DFT results

Within r2SCAN+rVV10, Cs₃GaBr₄ in Pmn2₁, #31 is found to have a mean Bader charge (Cs) of 0.84 e, a mean Bader charge (Ga) of 0.60 e and a mean Bader charge (Br) of -0.78 e.
Within r2SCAN, Na₂PdCr₂O₈ in P1̄, #2 is found to have a mean Bader charge (Na) of 0.90 e, a mean Bader charge (Pd) of 1.05 e, a mean Bader charge (Cr) of 2.19 e and a mean Bader charge (O) of -0.90 e.
Cu₃MgO₄ in Pmm2, #25 was studied in r2SCAN+U, where its mean Bader charge (Cu) equals 1.15 e, its mean Bader charge (Mg) equals 1.76 e and its mean Bader charge (O) equals -1.30 e.
Within r2SCAN, CmZnAsO in P4/nmm, #129 is found to have a mean Bader charge (Cm) of 1.98 e, a mean Bader charge (Zn) of 0.51 e, a mean Bader charge (As) of -1.17 e and a mean Bader charge (O) of -1.33 e.
TaNi2 in I4/mmm was studied in r2SCAN, where its mean Bader charge (Ta) equals 1.28 e and its mean Bader charge (Ni) equals -0.64 e.
MgIr₂O₆ in P4₂/mnm, #136 was studied in r2SCAN, where its mean Bader charge (Mg) equals 1.76 e, its mean Bader charge (Ir) equals 2.08 e and its mean Bader charge (O) equals -0.99 e.
Within r2SCAN, Ni₅Ga₂Ge in I4/mmm, #139 is found to have a mean Bader charge (Ni) of -0.15 e, a mean Bader charge (Ga) of 0.31 e and a mean Bader charge (Ge) of 0.15 e.
InAl₄Sb₅ in Imm2, #44 was studied in r2SCAN+rVV10, where its mean Bader charge (In) equals 0.52 e, its mean Bader charge (Al) equals 1.80 e and its mean Bader charge (Sb) equals -1.54 e.
Within r2SCAN, MnFeCoAl in F4̄3m, #216 is found to have a mean Bader charge (Mn) of 0.40 e, a mean Bader charge (Fe) of -1.08 e, a mean Bader charge (Co) of -1.07 e and a mean Bader charge (Al) of 1.75 e.
Within r2SCAN, Zr₆VIr₅ in Cmmm, #65 is found to have a mean Bader charge (Zr) of 1.56 e, a mean Bader charge (V) of -0.01 e and a mean Bader charge (Ir) of -1.88 e.
Cs₂KSn₂Br₇ in I4/mmm, #139 was studied in r2SCAN+rVV10, where its mean Bader charge (Cs) equals 0.87 e, its mean Bader charge (K) equals 0.92 e, its mean Bader charge (Sn) equals 1.17 e and its mean Bader charge (Br) equals -0.71 e.
Within r2SCAN, NbCrGaC in P-3m1 is found to have a mean Bader charge (Nb) of 1.24 e, a mean Bader charge (Cr) of 1.07 e, a mean Bader charge (Ga) of -0.58 e and a mean Bader charge (C) of -1.73 e.
VGe2 in I4/mcm was studied in r2SCAN, where its mean Bader charge (V) equals 0.82 e and its mean Bader charge (Ge) equals -0.41 e.
CuIn₂ in C2/c, #15 was studied in r2SCAN, where its mean Bader charge (Cu) equals -0.33 e and its mean Bader charge (In) equals 0.17 e.
Within r2SCAN+rVV10, In(TeO3)Br in P21/c is found to have a mean Bader charge (In) of 1.93 e, a mean Bader charge (Te) of 2.41 e, a mean Bader charge (Br) of -0.59 e and a mean Bader charge (O) of -1.25 e.
NiMn2O6 in C2/m was studied in r2SCAN+U+rVV10, where its mean Bader charge (Ni) equals 1.54 e, its mean Bader charge (Mn) equals 1.99 e and its mean Bader charge (O) equals -0.92 e.
CaRhIrP2 in P3221 was studied in r2SCAN, where its mean Bader charge (Ca) equals 1.46 e, its mean Bader charge (Rh) equals -0.30 e, its mean Bader charge (Ir) equals -0.61 e and its mean Bader charge (P) equals -0.27 e.
Ta₅Ge₃ in I4/mcm, #140 was studied in r2SCAN, where its mean Bader charge (Ta) equals 0.72 e and its mean Bader charge (Ge) equals -1.19 e.
Within r2SCAN, Y₃CoIn₃Si₂ in P6̄2m, #189 is found to have a mean Bader charge (Y) of 1.58 e, a mean Bader charge (Co) of -0.85 e, a mean Bader charge (In) of -0.25 e and a mean Bader charge (Si) of -1.57 e.
FrSb₂Te₄ in P1̄, #2 was studied in r2SCAN+rVV10, where its mean Bader charge (Fr) equals 0.77 e, its mean Bader charge (Sb) equals 0.57 e and its mean Bader charge (Te) equals -0.48 e.
TiRuCl₆ in P31m, #157 was studied in r2SCAN+U+rVV10, where its mean Bader charge (Ti) equals 2.02 e, its mean Bader charge (Ru) equals 0.96 e and its mean Bader charge (Cl) equals -0.50 e.
Within r2SCAN+rVV10, K₂CdZrSe₄ in P2/m, #10 is found to have a mean Bader charge (K) of 0.79 e, a mean Bader charge (Cd) of 0.90 e, a mean Bader charge (Zr) of 2.10 e and a mean Bader charge (Se) of -1.14 e.
Within r2SCAN+rVV10, BaGa2UCl8 in Pmmm is found to have a mean Bader charge (Ba) of 1.62 e, a mean Bader charge (Ga) of 0.79 e, a mean Bader charge (U) of 2.42 e and a mean Bader charge (Cl) of -0.70 e.
LaMg₅Rh₂ in Immm, #71 was studied in r2SCAN, where its mean Bader charge (La) equals 1.39 e, its mean Bader charge (Mg) equals 1.24 e and its mean Bader charge (Rh) equals -3.79 e.
Within r2SCAN, La₈Ga₂Al in C2/m, #12 is found to have a mean Bader charge (La) of 0.62 e, a mean Bader charge (Ga) of -1.70 e and a mean Bader charge (Al) of -1.58 e.
Within r2SCAN, Ac₂PH₂I in P3̄m1, #164 is found to have a mean Bader charge (Ac) of 1.94 e, a mean Bader charge (P) of -1.77 e, a mean Bader charge (H) of -0.69 e and a mean Bader charge (I) of -0.74 e.
Within r2SCAN, Cs₃TeF₈ in I4̄2m, #121 is found to have a mean Bader charge (Cs) of 0.93 e, a mean Bader charge (Te) of 3.15 e and a mean Bader charge (F) of -0.74 e.
Within r2SCAN, Sc₆SiS₅ in C2/m, #12 is found to have a mean Bader charge (Sc) of 1.63 e, a mean Bader charge (Si) of -2.00 e and a mean Bader charge (S) of -1.56 e.
Ca₃MgNi₈ in R3m, #160 was studied in r2SCAN, where its mean Bader charge (Ca) equals 1.25 e, its mean Bader charge (Mg) equals 1.54 e and its mean Bader charge (Ni) equals -0.66 e.
Pb₂BiAlS₅ in Cmc2₁, #36 was studied in r2SCAN, where its mean Bader charge (Pb) equals 1.12 e, its mean Bader charge (Bi) equals 1.35 e, its mean Bader charge (Al) equals 2.33 e and its mean Bader charge (S) equals -1.19 e.
Within r2SCAN+rVV10, La₄CBi₂ in I4/mmm, #139 is found to have a mean Bader charge (La) of 1.37 e, a mean Bader charge (C) of -2.00 e and a mean Bader charge (Bi) of -1.74 e.
GaAl3N4 in Cm was studied in r2SCAN, where its mean Bader charge (Ga) equals 1.65 e, its mean Bader charge (Al) equals 2.49 e and its mean Bader charge (N) equals -2.28 e.